Computed values

* pristine RuAl (110) facet, surface Al atom (bonded to 6 Ru and 2 Al, and to Cl and Mo of the adsorbate; level with the adsorbate-free surface's top heavy atom) beside reacted MoCl5 (split into Cl4Mo (on Al and Ru) and Cl (on Al and Ru)), coverage 1.00 per nm²: PBEsol ΔSCF on r2SCAN+rVV10 geometries (remark: its lab check passed, but had no case like this; its calibration, in a metal, may not carry over; other products may be lower) Al 2p3/2 core-level binding energy (CLBE, Fermi-level reference, aligned to one measured peak) 72.29 eV
* layered hexagonal AlN (constrained planar) with 16.7% of the cations replaced by In in complete columns along the c axis, stress-free, Al40In8N48 cell: HSE06 on r2SCAN+rVV10 geometries (remark: this method missed its lab check) calculated energy gap (counting any defect levels) 3.34 eV